crystal  system  method  remark  ΔE vs. polar Pca21 film [meV per formula unit]
orthorhombic antipolar HfO$_{2}$ (space group No. 61, Pbca) containing lutetium on 6.25% of its cation sites and charge-balancing oxygen vacancies on 1.56% of its O sites  in-plane lattice fixed to the polar phase's (111) plane at +2% biaxial strain, most stable orientation of this phase, one Hf$_{30}$Lu$_{2}$O$_{63}$ special quasirandom structure  r²SCAN+rVV10  not checked against measurements  -10.6
monoclinic (P21/c) HfO2 with Ba on 6.25% of the cation sites and compensating vacancies on 3.12% of the O sites  clamped to the polar phase's (111) plane at 0% biaxial strain, in its own lowest orientation, one quasi-random Hf30Ba2O62 cell  r²SCAN+rVV10  not checked against measurements; the monoclinic phase is strongly distorted  25.2
tetragonal (P42/nmc) HfO2 with Y on 12.5% of the cation sites and compensating vacancies on 3.12% of the O sites  clamped to the polar phase's (111) plane at +2% biaxial strain, in its own lowest orientation, one quasi-random Hf28Y4O62 cell  r2SCAN meta-GGA  the same calculation in r2SCAN+rVV10 missed its lab check; the tetragonal cell is distorted, and is tetragonal only on average  -7.2
monoclinic (P21/c) ZrO2 with La on 6.25% of the cation sites and compensating vacancies on 1.56% of the O sites  clamped to the polar phase's (001) plane at -1% biaxial strain, in its own lowest orientation, one quasi-random Zr30La2O63 cell  GGA-PBEsol  not checked against measurements  -18.0
Hf$_{0.5}$Zr$_{0.5}$O$_{2}$:Er (Pca2₁, 6.25% cation-site substitution, 1.56% of O sites vacant for charge balance)  in-plane lattice fixed to the polar phase's (111) plane at -2% biaxial strain, most stable orientation of this phase, one Hf$_{15}$Zr$_{15}$Er$_{2}$O$_{63}$ special quasirandom structure  GGA-PBEsol  not checked against measurements  -0.6
P42/nmc tetragonal ZrO$_{2}$:N (3.12% of anion sites) with charge-compensating V_O (1.56% of O sites)  Zr$_{32}$O$_{61}$N$_{2}$ cell, energetically most favorable orientation of this phase when held to the polar phase's (001) plane at 0% equibiaxial strain  r²SCAN+rVV10  this method missed its lab check  18.7
sub-stoichiometric tetragonal ZrO$_{2}$ (P42/nmc) with 1.56% uncompensated vacancies on O sites  Zr$_{32}$O$_{63}$ cell, energetically most favorable orientation of this phase when held to the polar phase's (001) plane at 0% equibiaxial strain  HSE06 on r²SCAN+rVV10 geometries  the same calculation in r2SCAN+rVV10 missed its lab check  34.5
non-polar orthorhombic (Pbcn) HfO2 with Al on 6.25% of the cation sites and Ta on 6.25% of the cation sites  clamped to the polar phase's (001) plane at 0% biaxial strain, in its own lowest orientation, one quasi-random Hf28Al2Ta2O64 cell  HSE06 on r²SCAN+rVV10 geometries  not checked against measurements  -14.3
polar orthorhombic (Pca21) Hf0.5Zr0.5O2 with Ca on 6.25% of the cation sites and compensating vacancies on 3.12% of the O sites  clamped to the polar phase's (111) plane at 0% biaxial strain, in its own lowest orientation, one quasi-random Hf15Zr15Ca2O62 cell  DFT-LDA  not checked against measurements  0.0
t-Hf$_{0.5}$Zr$_{0.5}$O$_{2}$:Sc (P42/nmc) with 12.5% Sc on the cation sublattice and 3.12% charge-compensating V_O on the O sublattice  in-plane lattice fixed to the polar phase's (001) plane at -2% biaxial strain, most stable orientation of this phase, one Hf$_{14}$Zr$_{14}$Sc$_{4}$O$_{62}$ special quasirandom structure  GGA-PBEsol  the same calculation in r2SCAN+rVV10 missed its lab check; the polar phase is strongly distorted  -6.9
ZrO$_{2}$:Al (Pca2₁, 12.5% cation-site substitution, 3.12% of O sites vacant for charge balance)  in-plane lattice fixed to the polar phase's (111) plane at +2% biaxial strain, most stable orientation of this phase, one Zr$_{28}$Al$_{4}$O$_{62}$ special quasirandom structure  r²SCAN+rVV10  not checked against measurements; the polar phase is strongly distorted; the best-oriented polar phase is strongly distorted  -1.3
Hf$_{0.5}$Zr$_{0.5}$O$_{2}$, tetragonal, S.G. P42/nmc  in-plane lattice fixed to the polar phase's (101) plane at +1% biaxial strain, most stable orientation of this phase, one Hf$_{16}$Zr$_{16}$O$_{64}$ special quasirandom structure  DFT-LDA  the same calculation in r2SCAN+rVV10 missed its lab check  38.1
Ba-doped m-Hf$_{0.5}$Zr$_{0.5}$O$_{2}$ (P21/c), 3.12 cat% Ba, with 1.56% compensating O vacancies  in-plane lattice fixed to the polar phase's (001) plane at +2% biaxial strain, most stable orientation of this phase, one Zr$_{16}$Hf$_{15}$BaO$_{63}$ special quasirandom structure  DFT-LDA  not checked against measurements  -53.3
Sr-doped m-Hf$_{0.5}$Zr$_{0.5}$O$_{2}$ (P21/c), 3.12 cat% Sr, with 1.56% compensating O vacancies  in-plane lattice fixed to the polar phase's (001) plane at +1% biaxial strain, most stable orientation of this phase, one Zr$_{16}$Hf$_{15}$SrO$_{63}$ special quasirandom structure  HSE06 on r²SCAN+rVV10 geometries  not checked against measurements  -46.2
t-Hf$_{0.5}$Zr$_{0.5}$O$_{2}$:Be (P42/nmc) with 3.12% Be on the cation sublattice and 1.56% charge-compensating V_O on the O sublattice  in-plane lattice fixed to the polar phase's (111) plane at +2% biaxial strain, most stable orientation of this phase, one Zr$_{16}$Hf$_{15}$BeO$_{63}$ special quasirandom structure  r2SCAN meta-GGA  the same calculation in r2SCAN+rVV10 missed its lab check; the tetragonal cell is distorted, and is tetragonal only on average  -2.1
HfO$_{2}$:Er (Pca2₁, 6.25% cation-site substitution, 1.56% of O sites vacant for charge balance)  in-plane lattice fixed to the polar phase's (001) plane at 0% biaxial strain, most stable orientation of this phase, one Hf$_{30}$Er$_{2}$O$_{63}$ special quasirandom structure  r2SCAN meta-GGA  not checked against measurements  0.0